{"formula": "Mn3Pt12Ga", "sg": "P4/mmm", "case": "iridium substituting for platinum (site 3 of 5), 4.17% Ir-doped", "xc": "DFT (PBEsol)", "unit-cell edge length a [Å]": 3.869, "lattice parameter c [Å]": 15.52, "average distance from the dopant site to its 12 nearest neighbors [Å]": 2.723, "ΔV/V (per-atom volumes) [%]": -0.263}